Computed values

formula; symmetry; system; functional; remark; result
VHf2TaC4; R-3m; (11-20) surface, 4.7 Å film; r2SCAN+SOC; doubtful: it includes the strain energy of another functional's geometry; surface energy γ 3.63 J/m²
B2 PdCu; Pm3̄m; Ir_Cu, 1 in 16; PET-OMat-S (machine-learned potential); -; substitutional energy 1.30 eV
NaSbSe₂; C2/m; -; DFT (PBEsol); -; "strong-absorption onset (α = 10 μm⁻¹) 1.755 eV; 589 nm reflectivity 47.90 %; real refractive index (589 nm) 5.135; k at 589 nm 1.337; real refractive index (193 nm) 0.856; k at 193 nm 1.319"
Ba₂PtCuSb₂; P6̄m2; neutral V_Sb (next to 3 Cu), 24-atom cell; DFT (PBEsol); -; density of states N(E) averaged over approximately EF ± 0.4 eV 0.366 states/eV per atom